First-principles data

MACE-MPA-0 (machine-learned potential) gives Yb2NbAsO8 in I-4m2 a transverse acoustic velocity vT in polycrystalline form of 1.633 km/s and an elastic Debye temperature θD of 224.1 K. hybrid DFT (HSE06) predicts that Ir2Bi2TeS in P2_1 has a D_calc of 12.45 g/cm3, an average nearest-neighbor distance ⟨dNN⟩ of 2.578 angstrom, a lattice constant a of 6.349 angstrom, a cell parameter along the b axis of 6.356 angstrom, a unit-cell parameter c of 6.361 angstrom and a lattice parameter β (conventional cell) of 91.47 degrees. DFT (PBEsol) predicts that EuCo2Si2 in I4/mmm has a cell volume per atom of 14.8 Å³ per atom. HSE12s gives a (100)-oriented surface of In3Al2N2P3 in Imm2 (5.6 Å film) a calculated E_gap of 1.08 eV. hybrid DFT (HSE06) gives Au4Ag5InSn2 in P3m1 an electronic DOS in a window of about ±0.4 eV centered on the Fermi energy of 0.267 states/eV per atom. MACE-MPA-0 (machine-learned potential) predicts that Nb2CoSi2 in C2/m (remark: without LO-TO splitting) has a highest optical phonon frequency at Γ of 468 cm-1. r2SCAN+SOC predicts that a (110)-oriented surface of GaGe2Sb in I-42d (10.4 Å film) has an electronic DOS in a window of about ±0.2 eV centered on the Fermi energy of 0.129 states/eV per atom. hybrid DFT (HSE06) gives a (110)-oriented surface of Fr2NaFeCl6 in Fm-3m (11.0 Å film) a specific surface energy of 0.19 J m-2.